Nb₂N (niobium subnitride) (#162), Na solute, chemical potentials bounded by the elemental phases or spontaneous vacancy formation, competing compounds not considered by r2SCAN (remark: this method missed its lab check) → equilibrium activation energy of diffusion by Nb vacancies, from its most stable site (Nb-rich) 6.18 eV, equilibrium activation energy of diffusion by Nb vacancies, from its most stable site (N-rich) 4.60 eV